Computed values

Within r2SCAN, LaRuAs2 in I4/mmm, No. 139 is found to have a width of the hyperbolic region of 0.00 eV and a mean imaginary part of the interband dielectric function from 800 to 2500 nm of 28. Mg14ZnSb in P-6m2, No. 187 was studied in r2SCAN, where its width of the hyperbolic region equals 0.00 eV and its mean imaginary part of the interband dielectric function from 800 to 2500 nm equals 87. Within r2SCAN, Pd2PtSn4 in R-3m, No. 166 is found to have a width of the hyperbolic region of 0.00 eV and a mean imaginary part of the interband dielectric function from 800 to 2500 nm of 29. Within r2SCAN+rVV10, AgAuTe2 in C2/m, No. 12 is found to have a width of the hyperbolic region of 0.24 eV and a mean imaginary part of the interband dielectric function from 800 to 2500 nm of 34.